[MACE-MPA-0 (machine-learned potential)] Na2CdSnO4 (sodium cadmium tin oxide) (I-4): formation energy = -1.60 eV/atom
[r2SCAN+rVV10] As1 Li1 O5 Zr1 (C2/c): formation energy = -2.49 eV/atom
[BLYP] As1 O1 Y1 Zn1 (R-3m): formation energy = -1.98 eV/atom
[GGA-PBEsol] Ag2Li2SrP2 (silver lithium strontium phosphide) (R-3m): formation energy = -0.58 eV/atom
[r²SCAN] Mg2SnPb3As4 (Pm): formation energy = -0.29 eV/atom
[SevenNet-l3i5 (machine-learned potential)] Pt3AuInSn intermetallic (P3m1): formation energy = -0.33 eV/atom
[HSE06+D3(BJ)] Hf1 S4 Se2 Zr2 (P-3m1): formation energy = -1.76 eV/atom
[r²SCAN] C4 Nb2 Si1 Ta1 (P3m1): formation energy = -0.05 eV/atom